Calculated properties

amorphous In-Ga-Zn oxide (In:Ga:Zn = 1:2:1), O atom (bonded to 1 In, 1 Ga and 1 Zn; 3.61 Å from the defect) at interstitial H (charge -1; as a hydroxyl; nearest metals Ga at 2.2 Å, Zn at 2.4 Å, Zn at 2.5 Å, Ga at 2.5 Å and Zn at 2.6 Å) / r²SCAN (remark: such values missed their lab check; a learned potential made the glass; metals trap two of the electrons, and in HSE06 such forms are almost never as stable as charge +1; includes a lasting rearrangement of the glass) / ¹⁷O quadrupole coupling C_Q (eQV_zz/h) 5.48 MHz / electric-field-gradient (EFG) asymmetry η 0.18
reaction Sc(MeCp)3* → Sc(MeCp)2* + (MeCp)* on Al/Sc-terminated Al3Sc(111) precovered with 3.4 C2H5 per nm², cell cross-section 2.03 nm^2 / RPBE//rev-vdW-DF2 (remark: the barrier may be too high, as the path starts above the reactants' lowest state; only an estimate, as no saddle converged; the clean surface's value is doubtful) / TS energy shift, covered minus clean surface, gas-referenced 2.28 eV
amorphous indium gallium zinc oxide with an atomic ratio of In:Ga:Zn = 1:3:6, Ga atom (with a share of the trapped electrons; neighbours O at 1.87, 1.87 and 1.94 Å; nearest metal Zn at 2.53 Å; 1.7 Å from the defect) at an O vacancy holding one H (charge -1; as H on metal; the missing O was bonded to 1 Ga and 3 Zn; nearest metals Zn at 1.5 Å, Ga at 1.7 Å, Zn at 2.0 Å, Zn at 2.3 Å and Ga at 3.5 Å) / r²SCAN (remark: a learned potential made the glass; metals trap two of the electrons, and in HSE06 such forms are almost never as stable as charge +1) / change in atomic-sphere s occupancy Δns (same atom, with the defect minus without) 0.07
Si(100)-(2×1) with the dangling bond of every dimer atom saturated by one F, C atom (in CH2O2; bonded to H and 2 O, and to Si of the surface) of reacted HCOOH (inserted into a surface Si-Si bond), adsorbate coverage of 0.85 per nm² / PBEsol ΔSCF on r2SCAN+rVV10 geometries (remark: other products may be lower) / C 1s binding energy (referenced to the vacuum level of the adsorbate-free surface, calibrated to one measured line) 293.38 eV
Mn substituting for Ni at the Σ9 (221)[1-10] symmetric tilt grain boundary in CsCl-type NiAl, Ni-site substitution at the loosest site, GB area per solute 0.74 nm² / r²SCAN (remark: not checked against measurements) / ΔE_seg from a substitutional site in bulk NiAl (negative = attractive) -0.28 eV
clean (111) surface of Al, reaction CoCp(CO)2 → Co(C5H5)(CO)* + CO* (dissociative adsorption), periodic surface cell, 1.10 nm² / transition-state theory on rev-vdW-DF2//r2SCAN+rVV10 (remark: r2SCAN+rVV10 missed its lab check on barriers; a higher saddle may lie on the way) / base-10 logarithm of the per-site rate (s⁻¹, per free site) of barrier crossing from the gas at 1 Torr and 300 °C 3.0 / base-10 logarithm of the per-site rate (s⁻¹, per free site) of barrier crossing from the gas at 1 Torr and 400 °C 2.6 / log10(k/s⁻¹) from the adsorbed state at 100 °C -1.3 / log10(k/s⁻¹) from the adsorbed state at 200 °C 1.7 / log10(k/s⁻¹) from the adsorbed state at 300 °C 3.7 / log10(k/s⁻¹) from the adsorbed state at 400 °C 5.1
monoclinic ZrO2, complex formed by a C dopant on an O site and a Si dopant on a Zr site, charge +3, spin 1/2, on the O site with 3 Zr at a mean 2.09 Å, about C1 symmetry, nucleus: O with 1 C at 1.37 Å and 2 Zr at 2.14 to 2.21 Å, 1.37 Å from the atom with the most spin / r2SCAN on HSE06 geometries (remark: in a test radical the isotropic part was over 25% off the all-electron value) / Fermi contact hyperfine coupling a_iso of ¹⁷O -19.4 MHz / ¹⁷O anisotropic HFCC A_aniso (A∥ = A_iso + 2A_aniso) -12.7 MHz
bare rutile SnO2(110), ordered monolayer of the carboxylic acid C12H24O3 (R-COOH → RCOO* + H*, R = 11-hydroxyundecyl, H* on a surface anion), 4.66 molecules per nm², 2 per cell / BEEF-vdW on rev-vdW-DF2 geometries (remark: not checked against measurements; sensitive to the slab's thickness; not every molecule is bonded to the surface; protons moved, so the layer isn't quite the equation's product) / monolayer formation energy per molecule from the uncoated substrate and the vapor (negative values favorable) -2.21 eV
gaseous GeF4, name: germanium tetrafluoride / binary-encounter-Bethe (BEB) theory on G0W0 levels//ωB97X-D3(BJ) (remark: not checked against measurements) / total electron impact ionisation cross-section at 500 eV 4.24 Å² / total electron impact ionisation cross-section at 1000 eV 2.71 Å²
amorphous As2Se3, reaction As-Se + NH3 → As-NH2 + H-Se of one molecule with one As-Se bond, at one 2.42 Å bond picked as typical, with the attacked As bonded to 3 Se, and the leaving Se to 2 As at an angle of 100° to the bond, with the molecule beside it, before it reacts / r2SCAN+rVV10 (remark: a learned potential made the glass) / distance of the departing selenium atom from the attacked arsenic atom 2.42 Å / distance between the attacked As and the N of the molecule 4.55 Å / distance between the attacking molecule's nitrogen and the transferring hydrogen 1.02 Å / leaving Se–transferred H separation 4.14 Å
Si(001) with an overlayer of Si4O5N2, N atom (bonded to 3 Si at 1.74 to 1.85 Å; 3.0 Å from the defect's centre; 2.0 Å into the amorphous Si4O5N2 from the interface) at an N vacancy (charge +1; 1.6 Å into the amorphous Si4O5N2 from the interface) in a stack / PBEsol ΔSCF on HSE06 geometries (remark: atoms' shifts narrowly missed their lab check; one small model of the interface) / N 1s binding energy shift relative to the average inside the defect-free amorphous Si4O5N2 0.14 eV / N 1s initial-state shift with respect to the average binding energy in the interior of the amorphous Si4O5N2 without the defect 0.83 eV / ΔBE(N 1s), final-state component, w.r.t. avg. BE inside defect-free a-Si4O5N2 -0.69 eV
BiSbTe3 in P2/m, interstitial N, an ordered alloy, with the pure elements as reservoirs / rev-vdW-DF2 with HSE06 band edges (remark: an unsure finite-size correction; a lower state may be missing; not checked against measurements) / formation energy with the Fermi level at midgap 2.20 eV / energetically most favorable charge state, Fermi level halfway between VBM and CBM -1 e